gaseous Fe(CO)3(py)⁺, quartet, cation of: tricarbonyl(pyridine)iron by ωB97X-D3(BJ) (remark: a ground state's spin is unsure) -> Hirshfeld atomic charge of Fe 0.16 e, stockholder (Hirshfeld) charge on each carbon monoxide ligand 0.16 e, Hirshfeld charge on the pyridine ligand 0.37 e, integrated spin density on the Fe atom (Hirshfeld partitioning) 2.77, Hirshfeld spin population per carbonyl ligand 0.05, Hirshfeld spin density on the pyridine ligand 0.08
C_i near the a-SiO2/a-InGaZnO4 interface, 1.4 Å deep in a-InGaZnO4 from interface 2, 1 Ga + 2 O bonded in charge state +2, 2 O + 1 Zn bonded in charge state 0 by HSE06 (remark: one site in one model; includes a wider rearrangement of the stack; the defect moves or rebonds away from this site; not converged with the cell's size; this method missed its lab check) -> effective U for charge state +1 -1.67 eV